Simulation summary

| Formula | Space group | System | Theory | Remark | Result |
|---|---|---|---|---|---|
| atomic C overlayer on the Al-terminated γ-TiAl(110) surface | - | 1.37 nm² surface supercell | rev-vdW-DF2 | not checked against measurements | average formation energy per adsorbate at a coverage of 0.7 nm⁻², relative to gas-phase CH4 and H2 1.24 eV |
| gaseous WCl2Br3 | - | name: tribromodichlorotungsten | binary-encounter-Bethe (BEB) theory on Hartree-Fock orbitals with an ωB97M-V threshold | not checked against measurements; its ionization threshold is unsure; Hartree-Fock's electronic state may differ from DFT's | total electron impact ionisation cross-section at 70 eV 21.4 Å²; total electron impact ionisation cross-section at 100 eV 20.4 Å²; total electron impact ionisation cross-section at 200 eV 15.6 Å²; total electron impact ionisation cross-section at 500 eV 8.92 Å²; total electron impact ionisation cross-section at 1000 eV 5.34 Å² |
| interstitial H2O (molecular or as 2 OH) in a-In-Ga-Zn-O with In:Ga:Zn = 2:1:3 | - | at a site beside a void where it rests at charge 0 as two hydroxyls, with O bonded to Zn at 2.16 Å, In at 2.19 Å, Zn at 2.29 Å, and O bonded to Zn at 2.02 Å, Zn at 2.16 Å, In at 2.16 Å | HSE06 (relaxed in HSE06) | a learned potential made the glass; not checked against measurements, and a related check on crystals missed; one site in one model | energy of the dissociated state (two OH groups) relative to the molecular state -1.23 eV |
| Co(0001) (clean surface) | - | ordered monolayer of the thiol C11H24S (R-SH → RS* + ½ H2, R = undecyl), grafting density 3.81 molecules/nm², 1 per simulation cell | rev-vdW-DF2 | not checked against measurements; uncertain by about 0.2 μB | FM slab spin moment difference, coated minus uncoated -0.6 μB per molecule |
| GaN (wurtzite), Gd content 8.33% of cation sites | - | (0001) film, +1% biaxial strain, one Ga44Gd4N48 SQS | r²SCAN | not checked against measurements | √(C33^D/ρ) 7.25 km/s |
| pristine (101) facet of anatase TiO2 | - | C atom (in C2H6N; bonded to 3 H and N; one of 2 alike) of the adsorbed product of the step Hf(NMe2)4 → Hf(NMe2)3* + NMe2*, surface coverage 0.86 nm⁻² | HSE06 ΔSCF on r2SCAN+rVV10 geometries | not checked against measurements; the product may have lower forms | C 1s ΔBE (ref.: C bound to 3 H and 1 N in gaseous Hf[N(CH3)2]4) -0.49 eV |
| GaSb | - | point defect Y_Ga | r2SCAN+rVV10 | - | shortest Y–Sb bond length, q = 0 2.93 Å; displacement of Y from the lattice site in charge state 0 2.27 Å |
| F⁻ + GaF2(CO)⁺ ion-pair channel of gas-phase GaF3(CO) under electron impact | - | - | ωB97M-V//ωB97X-D3(BJ) | not checked against measurements | thermochemical threshold at 0 K 10.18 eV |
| gaseous SnH2Ph | - | name: dihydrido(phenyl)tin | ωB97M-V//ωB97X-D3(BJ) | not checked against measurements | VIE 7.52 eV; ionization energy (adiabatic) 6.74 eV; vertical electron affinity (VEA) 1.37 eV; adiabatic electron affinity 1.99 eV; vertical electron detachment energy of the anion 2.49 eV |
| the reaction N2* → 2 N* on Ir(111) precovered with 7.8 NH per nm² | - | 1.03 nm² cell | r2SCAN+rVV10//rev-vdW-DF2 | not checked against measurements; the layer rearranges into a higher form than its reference, and a lower one may exist | ΔE of reaction with adsorbates at infinite separation 1.58 eV |
| AuAl2 | Fm-3m | point defect V_Al | r²SCAN | not checked against measurements | migration volume ΔVm 3.7 Å^3; Vineyard attempt frequency 31 THz; absolute value of the saddle-point imaginary phonon frequency 3.5 THz |
| β-Si3N4 | P63/m | point defect B_i, q = +1, w/o free-carrier scattering, directional avg. | HSE06 (partly with r2SCAN force constants) + T-matrix and Boltzmann transport | the same calculation in r2SCAN missed its lab check on dopants that give free carriers; the defect's scattering is probably a little low; this method makes the pure crystal's conductivity far too high; a defect's relative effect may be much too large | n_defect for a 10% reduction in κL at room temperature 8e+18 cm^-3; n_defect for a 50% reduction in κL at room temperature 1.2e+20 cm^-3 |
| bare (110) face of tungsten | - | Mo(CO)6 adsorbed on a full inhibitor layer of benzenethiol (bound by PhSH → C6H5* + S* + ½ H2; 2.0 per nm²), less one molecule per cell,, in-plane cell area 1.48 nm², pressure of the gas 10 Pa | transition-state theory on r2SCAN+rVV10 | not checked against measurements; with estimated vibrations | log₁₀ of the equilibrium fractional surface coverage of the undissociated molecule at 250 °C, reactions excluded -8.9 |
| amorphous In-Ga-Zn-O (In:Ga:Zn = 1:2:1) | - | O atom (bonded to 4 Zn; 3.66 Å from the defect) at an O vacancy holding one H (charge -1; as H on metal; the missing O was bonded to 3 Ga; nearest metals In at 1.6 Å, Zn at 1.7 Å, In at 2.6 Å, Ga at 2.7 Å and Zn at 3.9 Å) | LAK on r2SCAN geometries | such values missed their lab check; a learned potential made the glass; metals trap two of the electrons, and in HSE06 such forms are almost never as stable as charge +1 | NQCC C_Q for ¹⁷O -2.24 MHz |
| TaNCl(a) → TaCl(a) + N(a) step on an ε-TaN(10-11) slab terminated by N | - | - | rev-vdW-DF2 | the saddle has no imaginary mode on a rigid slab | length of the breaking Ta-N bond in the transition state 3.34 Å; q_ads(TS), net Bader charge -0.59 e; zero-point energy contribution to the forward activation barrier -0.03 eV |
| silicon (100) surface, 2×1 dimer reconstruction, with one hydrogen atom on each dimer atom | - | reaction Si-H* + Ru(EtCp)(dmpd) → Si-Ru(dmpd)* + EtCpH (with further changes of bonds; Ru(EtCp)(dmpd) = (2,4-dimethylpentadienyl)(ethylcyclopentadienyl)ruthenium), in-plane cell area 1.18 nm², pressure of the gas 10 Pa | transition-state theory on rev-vdW-DF2//r2SCAN+rVV10 | this method missed its lab check on sticking probabilities; a lower path may exist; crowded by its periodic images; other bonds change too; the saddle covers only part of the step; with estimated vibrations | base-10 logarithm of the per-site net rate in s⁻¹ at 150 °C, assuming no competing reactions -12.3; base-10 logarithm of the per-site net rate in s⁻¹ at 250 °C, assuming no competing reactions -10.1; base-10 logarithm of the per-site net rate in s⁻¹ at 350 °C, assuming no competing reactions -8.5; base-10 logarithm of the per-site net rate in s⁻¹ at 450 °C, assuming no competing reactions -7.4 |
| hydrogen at the Σ9 (114)[1-10] symmetric tilt grain boundary in fcc rhodium | - | solute coverage of one atom per 1.23 nm² | RPBE | only its sign in r2SCAN was checked against measurements; the fracture surfaces are metastable | free-surface minus interface segregation energy per solute atom (Rice-Wang, negative = embrittling), with the solute at its as-cleaved surface site -0.61 eV |
| O3* → O2* + O* on Ni(111) | - | - | rev-vdW-DF2 | this method missed its lab check; a stray imaginary mode, so a lower structure may lie near; it probably has a faster way to split; no saddle, as the path falls straight to the products | energy barrier of the proposed pathway from the adsorbed reactant 0.47 eV |
| Ni substituting for Ru at the Σ5 (310)[001] symmetric tilt grain boundary in CsCl-type RuAl | - | most stable site, one solute atom per 0.84 nm² | r²SCAN | - | minimum Ni-Al distance from the solute 2.55 Å; minimum Ni-Ru distance from the solute 2.94 Å; Bader charge of the Ni solute -1.00 e; Hirshfeld spin moment of the Ni solute 0.00 Bohr magnetons; V_Vor(Ni solute) 13.6 Å^3 |
| α-quartz SiO2 | P3221 | interstitial O next to interstitial O, charge -1, spin 1/2, about C1 symmetry, nucleus: O with 1 O at 1.31 Å and 1 Si at 2.03 Å, part of the defect and with the most spin | r2SCAN on HSE06 geometries | - | spin density integrated over the atom's Voronoi cell 0.505 electrons |
| 4H-SiC | - | point defect Pt_i, ground-state configuration in each charge state | HSE06 | not checked against measurements | lowest principal value of the force dipole tensor at defect charge q = 0 (positive when it dilates the crystal) 20.2 eV; middle principal value of the elastic dipole tensor Pij at q = 0 (positive = expands the crystal) 29.5 eV; elastic dipole tensor, max. principal value (q = 0, > 0 for expansion) 44.6 eV |
| wurtzite AlN with Y on 16.7% of the cation sites | - | (0001) film at 0% biaxial strain, one quasi-random Al40Y8N48 cell, single domain | r2SCAN+rVV10 | not checked against measurements | piezoelectric constant e33 1.79 C/m²; piezoelectric constant e31 -0.74 C/m²; piezoelectric constant e15 -0.40 C/m²; effective piezoelectric stress coefficient e31,f of a clamped film -1.47 C/m² |
| GaP | F-43m | shear displacement of 1/2[110] across the (001) slip plane, d = 1.36 Å between the atomic planes on either side of the cut | r²SCAN | not checked against measurements | unstable stacking energy, atoms relaxed only perpendicular to the fault plane 2793 mJ/m²; normalized displacement at the GSFE curve maximum, with atoms relaxed only normal to the fault plane 0.5; maximum restoring stress, relaxation along the plane normal only 25.81 GPa |
| gas-phase dissociative ionization e⁻ + Et2O → CH3CH2OCH2⁺ + CH3 + 2 e⁻ | - | parent molecule: diethyl ether | CCSD(T)//ωB97X-D3(BJ) | - | thermochemical threshold at 0 K 10.43 eV |
| Sc-doped polar orthorhombic Hf0.5Zr0.5O2 (Pca2₁) with Sc on 6.25% of cation sites and charge-compensating vacancies on 1.56% of O sites | - | ε = -1% (biaxial), (111) film, Hf15Zr15Sc2O63 SQS supercell, uniform P reversal, spacer and polar layers trading places | LDA | the same calculation in r2SCAN+rVV10 missed its lab check; real films switch at far lower fields | homogeneous-switching coercive field from the path's steepest slope, forward 10.8 MV/cm; backward intrinsic coercive field (maximum-slope estimate from the switching path) 9.9 MV/cm |
| AlB2-type VB2 | - | - | rev-vdW-DF2 | - | phonon cutoff frequency ν_max, excluding LO–TO splitting 942 1/cm; ZPE 0.099 eV/atom; S_vib at 298 K per mole of formula units 31.8 J/(mol K) |
| InP | F-43m | substitutional Ca on the In site at the (111) intrinsic stacking fault, in the q = -1 charge state | r2SCAN (VASP) | - | Q_Bader(Ca), site nearest the fault plane 1.4 e; closest calcium–phosphorus contact at the position nearest the plane of the fault 2.734 Å; distance of the Ca atom from its nominal position when occupying the site nearest the fault plane 0.04 Å; Bader charge on Ca in the bulk-like region far from the fault 1.4 e; shortest nearest-neighbour distance d(Ca–P) at a site remote from the fault 2.730 Å; distance of the Ca atom from its ideal site in the bulk-like region far from the fault 0.02 Å |
| amorphous In-Ga-Zn-O (In:Ga:Zn = 2:1:2) | - | Zn atom (bonded to 5 O at 1.99 to 2.26 Å), quenched structure 3, no defects | HSE06 on r2SCAN geometries | such values missed their lab check; a learned potential made the glass | ⁶⁷Zn quadrupole coupling C_Q (eQV_zz/h) 7.2 MHz |
| C | Fd-3m | interstitial Fe, charge -2, no free-carrier scattering, 1e20 defects/cm³ | PBEsol (partly with r2SCAN force constants) + T-matrix and Boltzmann transport | the same calculation in r2SCAN missed its lab check on dopants that give free carriers; from a small supercell, whose images affect the defect strongly | κ_lat at room temperature with defect-induced IFC changes alone (defect mass set to zero) 593 W/(m·K) |
| clean (110)-oriented AlAs surface | - | reaction Sn (adatom) + Al (top layer) → Sn (top layer) + Al (adatom) (an adatom's exchange into the top layer), surface cell area 1.36 nm² | r2SCAN+rVV10 | a structure isn't fully relaxed | ZPVE correction to the activation barrier -0.02 eV |
| perovskite SrTiO3 with 4 Sr replaced by Ca in a supercell of 8 formula units | - | one quasi-random cell, (110) film at 0% biaxial strain, space group Pm, pseudocubic axes a ≤ b, single domain at 0 K and fixed strain | PBEsol | the same calculation in r2SCAN+rVV10 missed its lab check; the perovskite cell's tilts and polarity may come from its cation order; for one orientation of the dopants; the cell is polar, so this may be a frozen ferroelectric's response; r2SCAN+rVV10 missed a lab check of how strain shifts anatase's soft mode; omits the quantum motion that keeps real SrTiO3 non-polar | out-of-plane ΔP at 1 MV/cm (softer polarity) 12.63 μC/cm²; ESD (1 MV/cm, field normal to film, softer sense) 5.35 J/cm³ |
| interstitial oxygen near the interface of SiO2 on Si3N4 | - | 5.5 Å from interface 1 in a-SiO2, bonded to 2 Si for q = 0 and to 2 Si for q = -2 | HSE06 | one site in one model; a metastable level; not converged with the cell's size; its depth differs with its charge; this method missed its lab check; includes rebonding | charge transition level above the a-Si3N4 VBM for -1 → -2, at the fixed geometry of the initial charge state 4.37 eV; relaxation energy after the vertical transition from charge -1 to -2 2.79 eV; ΔQ between the relaxed geometries of charge states -1 and -2 20.8 amu^½ Å |